First-principles data

* Cr2C (space group I4/mcm): LDA (remark: doubtful: it includes the strain energy of another functional's geometry) formation energy 0.0 eV/atom
* Sc5SiS5 (space group C2/m): MACE-MPA-0 (machine-learned potential) Debye temperature (elastic) 494.6 K